Crystal & Space group & Method & B$_{0}$ [GPa] \\
\hline
monoclinic Hf$_{2}$Zr$_{2}$GeSi & C2 & PET-MAD-S 1.6 (machine-learned potential) & 115 \\
Si3C2Ge & I-4m2 & PET-MAD-S 1.6 (machine-learned potential) & 163 \\
Ti4IrPt & P4/mmm & hybrid DFT (HSE06) & 192 \\
monoclinic magnesium niobate (MgNb$_{2}$O$_{6}$) & C2/m & MACE-MPA-0 (machine-learned potential) & 101 \\
cubic ScRhFeCd & F$\bar{4}$3m & DFT (LDA) & 154 \\
trigonal HfVBr$_{6}$ & P$\bar{3}$1m & rVV10 & 17 \\
rhombohedral InGa$_{6}$P$_{7}$ & R3m & DFT (PBEsol) & 81 \\
monoclinic CaMgIn$_{4}$O$_{8}$ & Pm & DFT (PBEsol) & 78 \\
tetragonal Mg$_{4}$RhAu & P4/mmm & DFT (PBEsol) & 69 \\
rhombohedral RbScC$_{2}$S$_{6}$ & R$\bar{3}$ & DFT (PBEsol) & 26 \\
monoclinic CuAgAl$_{2}$Br$_{8}$ & C2 & PET-OMat-S (machine-learned potential) & 5 \\
cubic IrPdSi & F$\bar{4}$3m & PET-OMAD-S (machine-learned potential) & 220 \\
monoclinic NbZnI$_{4}$ & C2/m & rVV10 & 22 \\
hexagonal AgCuZn$_{2}$ & P6$_{3}$/mmc & PET-MAD-S 1.6 (machine-learned potential) & 88 \\
hexagonal Hg$_{3}$S$_{2}$Te & P6$_{3}$mc & PET-OMAD-S (machine-learned potential) & 49 \\
tetragonal CaLa$_{2}$SnO & P4/mmm & DFT (PBEsol) & 71 \\
tetragonal AgY$_{2}$ & P4/mmm & DFT (PBEsol) & 58 \\
monoclinic K$_{3}$Lu$_{3}$Se$_{4}$S$_{2}$ & C2/m & CAM-B3LYP & 42 \\
trigonal Li$_{3}$AlGa$_{2}$O$_{6}$ & P$\bar{3}$1m & MACE-MPA-0 (machine-learned potential) & 125 \\
orthorhombic Ta$_{2}$FeCoNi$_{4}$ & Cmmm & PET-OMat-S (machine-learned potential) & 193 \\
tetragonal HfNbIr$_{4}$Zn$_{2}$ & P4/mmm & DFT (PBEsol) & 247 \\
TaAs & I41md & DFT (PBEsol) & 191 \\
orthorhombic lutetium tantalate (LuTaO$_{4}$) & Cmc2$_{1}$ & DFT (PBEsol) & 107 \\
Mo3W5 & C2 & SevenNet-l3i5 (machine-learned potential) & 298 \\
trigonal RuTeF & P3m1 & rVV10 & 53 \\
cubic CaCuAgIn & F$\bar{4}$3m & PET-OMAD-S (machine-learned potential) & 65 \\
tetragonal thallium gallium disulfide (TlGaS$_{2}$) & I4/mcm & DFT (PBEsol) & 31 \\
tetragonal CsNa$_{2}$CuO$_{2}$ & I4/mmm & SevenNet-l3i5 (machine-learned potential) & 33 \\
monoclinic Zn$_{4}$Se$_{2}$STe & Pm & DFT (LDA) & 26 \\
cubic Fr$_{2}$TlInCl$_{6}$ & Fm$\bar{3}$m & PET-MAD-S 1.6+D3(BJ) (machine-learned potential) & 23 \\
orthorhombic HfTaAl & Ima2 & DFT (PBEsol) & 150 \\
trigonal GaAl$_{2}$N$_{2}$P & P3m1 & SevenNet-l3i5 (machine-learned potential) & 107 \\